DFT results

ceria (CeO2) (Fm-3m), interstitial Pd by r2SCAN (remark: this charge state isn't settled) → shortest Pd–O bond length, q = +6 1.98 angstrom